DFT results

Formula  Symmetry  Functional  Energy of formation [eV/atom]
Sr2Zn2Al  No. 71  DFT (r2SCAN)  -0.26